When ScNbSe4 in P-6m2 is calculated with PET-MAD-S 1.6 (machine-learned potential) (remark: doubtful: it includes the strain energy of another functional's geometry), the ΔE_f is -1.06 eV/atom.
We ran PET-OMAD-S (machine-learned potential) on Hf5Al2C3 in R-3m and found that its ΔE_f is -0.79 eV/atom.
When ordered AlP0.5As0.5 in P-4m2 is calculated with LAK, the ΔE_f is -0.66 eV/atom.
When GaGe11 in Cm is calculated with DFT (PBEsol), the ΔE_f is 0.15 eV/atom.
We ran r2SCAN meta-GGA on Mo3CB2 in Amm2 and found that its ΔE_f is -0.07 eV/atom.
When TiPt2SeTe5 in P3m1 is calculated with DFT-LDA (remark: doubtful: it includes the strain energy of another functional's geometry), the ΔE_f is -0.50 eV/atom.
When ordered AlP0.75As0.25 in Amm2 is calculated with PET-OMAD-S (machine-learned potential), the ΔE_f is -0.53 eV/atom.
We ran DFT (PBE) on LaLuAl2O6 in R32 and found that its ΔE_f is -3.25 eV/atom.
When CuSb2Au in Cmmm is calculated with MS2 (remark: doubtful: it includes the strain energy of another functional's geometry), the ΔE_f is 0.29 eV/atom.
When Sr2NbTiO6 in P4/mmm is calculated with revTPSS (remark: doubtful: it includes the strain energy of another functional's geometry), the ΔE_f is -3.05 eV/atom.
When Zr4GeP7 in Pm is calculated with r2SCAN meta-GGA, the ΔE_f is -1.03 eV/atom.
Experimentally, CoAl3 (phase not stated) has a formation enthalpy of -0.395 eV/atom (298 K). We ran WC on CoAl3 in P4/mmm (remark: doubtful: it includes the strain energy of another functional's geometry) and found that its ΔE_f is -0.20 eV/atom.
When Sn7ZnO8 in Cm is calculated with DFT (PBE) (remark: doubtful: it includes the strain energy of another functional's geometry), the ΔE_f is -1.11 eV/atom.
When Pb3Si in P3m1 is calculated with DFT (PBEsol), the ΔE_f is 0.45 eV/atom.
We ran vdW-DF-cx on Sr2ZrSnO6 in Pmm2 (remark: doubtful: it includes the strain energy of another functional's geometry) and found that its ΔE_f is -2.95 eV/atom.
Measurements on Cu3Se2 (P-421m) find a formation enthalpy of -96.8 kJ/mol (298.15 K, mean of direct synthesis calorimetry and electrochemical cell results). We ran PET-MAD-S 1.6 (machine-learned potential) on Cu3Se2 in P-421m and found that its ΔE_f is -0.19 eV/atom.